{"formula": "C40 VSi2", "sg": "P6222", "xc": "RPA@r2SCAN", "formation energy from the elements [eV per atom]": -0.4, "expt.": "formation enthalpy = -125.6 kJ/mol, or -0.4339 eV/atom (hexagonal)"}
{"formula": "2H-CuAlO2", "sg": "P63/mmc", "case": "(10-10) surface, 9.9 Å film", "xc": "PBEsol", "surface energy γ [J m⁻²]": 1.1}